DFT results

Compound & Symmetry & Case & Theory & Energy of formation [eV] \\
\hline
In4Ga3Te6Se & P-1 & neutral point defect In_i, 28-site supercell, all Δμ = 0 relative to the elemental phases & PET-OMat-S (machine-learned potential) & 0.49 \\